| Crystal | Space group | Case | Method | Result |
|---|---|---|---|---|
| Cs3RbNa2As2 | P3m1 | (11-20) surface, 8.1 Å film | HSE06 | electron affinity 2.03 eV |
| orthorhombic Cd5 Sc6 Si1 | No. 65 | - | HISS | volume 21.1 Å³ per atom |
| Si8C2SnGe5 | Fmm2 | - | PET-MAD-S 1.6 (machine-learned potential) | formation energy 0.30 eV per atom |
| BaBi2O6 | P-31m | (10-11) surface, 3.7 Å film | r²SCAN+rVV10 | ionization potential 6.72 eV |